{"formula": "cubic CoSi(100)/rhombohedral RbLaS2(10-14) junction", "xc": "r²SCAN+rVV10", "remark": "this method failed a lab check: work of separation", "work of interfacial separation [J/m^2]": 1.31}
{"formula": "cubic YB6(111)/cubic AlAs(110) junction", "xc": "r²SCAN+rVV10", "remark": "this method failed a lab check: work of separation", "work of interfacial separation [J/m^2]": 0.871}